Within r2SCAN, magnesium selenite in Pnma is found to have a max. phonon frequency of 823 cm^-1, a highest zone-center longitudinal optical phonon frequency of 823 cm^-1, a mean vibrational frequency of 375 cm^-1, a Debye temperature from the first moment of the phonon density of states of 720 K, a max. phononic bandgap width of 103 cm^-1 and a zero-point energy of 69.8 meV per atom.

Within r2SCAN, AgH₃C₅O₃S in P1̄ is found to have a max. phonon frequency of 3241 cm^-1, a mean vibrational frequency of 884 cm^-1, a Debye temperature from the first moment of the phonon density of states of 1696 K, a max. phononic bandgap width of 1562 cm^-1, a zero-point energy of 164.4 meV per atom and a cv at 298 K of 0.603 J/g·K.

SiSe2 in I-42d was studied in r2SCAN+rVV10, where its max. phonon frequency equals 495 cm^-1, its highest zone-center longitudinal optical phonon frequency equals 467 cm^-1, its mean vibrational frequency equals 219 cm^-1, its Debye temperature from the first moment of the phonon density of states equals 420 K, its max. phononic bandgap width equals 115 cm^-1 and its zero-point energy equals 40.7 meV per atom.

PuH2CP2O6 in C2/m was studied in r2SCAN, where its max. phonon frequency equals 3083 cm^-1, its highest zone-center longitudinal optical phonon frequency equals 3083 cm^-1, its mean vibrational frequency equals 692 cm^-1, its Debye temperature from the first moment of the phonon density of states equals 1327 K, its max. phononic bandgap width equals 1605 cm^-1 and its zero-point energy equals 128.6 meV per atom.

2H-molybdenum diselenide was studied in r2SCAN+rVV10, where its max. phonon frequency equals 356 cm^-1, its mean vibrational frequency equals 204 cm^-1, its Debye temperature from the first moment of the phonon density of states equals 391 K, its max. phononic bandgap width equals 28 cm^-1, its zero-point energy equals 37.9 meV per atom and its cv at 298 K equals 0.269 J/g·K.

ordered Hg₀.₂₅Zn₀.₇₅S in P4̄3m was studied in r2SCAN, where its max. phonon frequency equals 328 cm^-1, its highest zone-center longitudinal optical phonon frequency equals 322 cm^-1, its mean vibrational frequency equals 195 cm^-1, its Debye temperature from the first moment of the phonon density of states equals 374 K, its max. phononic bandgap width equals 51 cm^-1 and its zero-point energy equals 36.3 meV per atom.

Mn₂P₃O₁₀ in P2₁/m was studied in r2SCAN+U (remark: has imaginary modes; may be too low, without LO-TO splitting), where its max. phonon frequency equals 1202 cm^-1.

juangodoyite Na2Cu(CO3)2 in P21/c was studied in r2SCAN, where its max. phonon frequency equals 1589 cm^-1, its highest zone-center longitudinal optical phonon frequency equals 1589 cm^-1, its mean vibrational frequency equals 513 cm^-1, its Debye temperature from the first moment of the phonon density of states equals 985 K, its max. phononic bandgap width equals 254 cm^-1 and its zero-point energy equals 95.4 meV per atom.

MgCdTe2 in I-42d was studied in r2SCAN+rVV10, where its max. phonon frequency equals 273 cm^-1, its highest zone-center longitudinal optical phonon frequency equals 273 cm^-1, its mean vibrational frequency equals 131 cm^-1, its Debye temperature from the first moment of the phonon density of states equals 251 K, its max. phononic bandgap width equals 82 cm^-1 and its zero-point energy equals 24.4 meV per atom.

Within r2SCAN, Na₂Cr₂US₆ in C2/m (remark: has imaginary modes; may be too low, without LO-TO splitting) is found to have a max. phonon frequency of 349 cm^-1.

Within r2SCAN+U, BiNiB3O7 in Aem2 is found to have a max. phonon frequency of 1309 cm^-1, a highest zone-center longitudinal optical phonon frequency of 1295 cm^-1, a mean vibrational frequency of 562 cm^-1, a Debye temperature from the first moment of the phonon density of states of 1077 K, a max. phononic bandgap width of 9 cm^-1 and a zero-point energy of 104.4 meV per atom.

Within r2SCAN+rVV10, Sr5Ca3Te8 in R-3m is found to have a max. phonon frequency of 206 cm^-1, a highest zone-center longitudinal optical phonon frequency of 206 cm^-1, a mean vibrational frequency of 108 cm^-1, a Debye temperature from the first moment of the phonon density of states of 207 K, a max. phononic bandgap width of 0 cm^-1 and a zero-point energy of 20.1 meV per atom.

CsCdP₃O₉ in Pnma was studied in r2SCAN, where its max. phonon frequency equals 1354 cm^-1, its mean vibrational frequency equals 479 cm^-1, its Debye temperature from the first moment of the phonon density of states equals 918 K, its max. phononic bandgap width equals 107 cm^-1, its zero-point energy equals 89.0 meV per atom and its cv at 298 K equals 0.480 J/g·K.

pyrochlore indium disilicate was studied in r2SCAN, where its max. phonon frequency equals 897 cm^-1, its mean vibrational frequency equals 450 cm^-1, its Debye temperature from the first moment of the phonon density of states equals 864 K, its max. phononic bandgap width equals 8 cm^-1, its zero-point energy equals 83.7 meV per atom and its cv at 298 K equals 0.463 J/g·K.

BaAg₂Hg₂O₄ in P4/nbm was studied in r2SCAN, where its max. phonon frequency equals 615 cm^-1, its highest zone-center longitudinal optical phonon frequency equals 615 cm^-1, its mean vibrational frequency equals 220 cm^-1, its Debye temperature from the first moment of the phonon density of states equals 422 K, its max. phononic bandgap width equals 90 cm^-1 and its zero-point energy equals 40.9 meV per atom.

Within r2SCAN, AgCrTeO₆ in Cc is found to have a max. phonon frequency of 697 cm^-1, a highest zone-center longitudinal optical phonon frequency of 697 cm^-1, a mean vibrational frequency of 379 cm^-1, a Debye temperature from the first moment of the phonon density of states of 727 K, a max. phononic bandgap width of 30 cm^-1 and a zero-point energy of 70.5 meV per atom.